First-principles data

Formula	Space group	Functional	Lowest optical phonon at the zone centre (negative if imaginary) [cm⁻¹]
tetragonal TiYSe	P4/nmm, No. 129	GGA-PBEsol	70.49